Task: estimate the RPBE result for a Mg8Ag21Be3(02-21) slab (No. 160).
Answer: DFT (RPBE) adsorption energy for Cl* -1.22 eV, OH adsorption energy using the revised PBE functional of Hammer, Hansen and Nørskov -1.48 eV and E_ads(Cl) − E_ads(OH) (RPBE) 0.26 eV

Q: What does RPBE give for the (111) surface of TiZn2Al (P4/mmm)?
A: The DFT (RPBE) adsorption energy for Cl* is -1.65 eV, the OH adsorption energy using the revised PBE functional of Hammer, Hansen and Nørskov is -1.22 eV and the E_ads(Cl) − E_ads(OH) (RPBE) is -0.43 eV.